DFT results

When an O atom (bonded to 3 In and 1 Ga; 2.92 Å from the defect) at interstitial H (charge -1; as a hydroxyl; nearest metals Zn at 2.4 Å, Zn at 2.5 Å, Zn at 2.6 Å, In at 2.6 Å and Ga at 2.8 Å) in a-InGaZnO4 is calculated with HSE06 on r²SCAN geometries (remark: such values missed their lab check; a learned potential made the glass; it may ionize in a larger cell; metals trap two of the electrons, and in HSE06 such forms are almost never as stable as charge +1), the ¹⁷O C_Q is 1.91 MHz.